Simulation summary

SCAN gives ordered Cs0.25Li0.75Ta0.5Nb0.5S3 (space group C2/m) (remark: doubtful: it includes the strain energy of another functional's geometry) a ΔE_mix vs. Im-3 CsLi3Ta4S12 and Im-3 CsLi3Nb4S12 of -0.455 meV/atom.